DFT results

Al4SbP3 (P-43m)
functional: hybrid DFT (HSE06)
remark: doubtful: it includes the strain energy of another functional's geometry
ΔE_mix vs. F-43m AlP and F-43m AlSb: 70.03 meV atom⁻¹

Al2SbP (P-4m2)
functional: PET-MAD-S 1.6+D3(BJ) (machine-learned potential)
ΔE_mix vs. F-43m AlP and F-43m AlSb: 81.26 meV atom⁻¹

Al4Sb3P (P-43m)
functional: PET-OMat-S (machine-learned potential)
ΔE_mix vs. F-43m AlP and F-43m AlSb: 43.55 meV atom⁻¹